Hf2RuC (P63/mmc, no. 194) by DFT-PBEsol → volume 14.8 Å³ per atom
BeZn2S3 (P3m1, no. 156) by GLLB-SC → mean electron effective mass 0.25 electron masses